Crystal; Case; Theory; Remark; ¹⁷O quadrupolar coupling constant C_Q [MHz]
amorphous InGaZnO4; "O atom (bonded to 3 In; 3.17 Å from the defect) at an O vacancy (charge +2; the missing O was bonded to 3 In and 1 Zn; nearest metals In at 2.1 Å, Zn at 2.2 Å, In at 2.4 Å, In at 2.9 Å and Ga at 3.0 Å)"; HSE06 on r2SCAN geometries; "such values missed their lab check; a learned potential made the glass"; 6.05